Computed values

| formula | space group | method | result |
|---|---|---|---|
| PtZnSb | F-43m | r2SCAN | ρ 10.69 g/cm³; average nearest-neighbour interatomic distance 2.682 Å; lattice constant a 6.193 Å; average distance from the Zn site to its 4 nearest neighbors 2.682 Å |
| RuCo2Ta | P4/mmm | PBEsol | mean atomic volume 13 Å³/atom |